Computed values

At the r2SCAN level, a single Cl atom inserted into amorphous Ir$_{45}$Ta$_{55}$ (mean over cells) (remark: not checked against measurements; the glass itself settled at a site, which makes this unsure; a most stable site has a host atom moved to another place, and a lower one may have been missed; an unconverged hop may be higher; a site's energy may be too low, if the glass itself settled; a learned potential made the glass) shows a ZPE correction to E$_D$ of 0.00 eV.